Computed values

According to r²SCAN+rVV10, I6Li3Lu in C2, No. 5 has a formation energy of -1.4 eV/atom.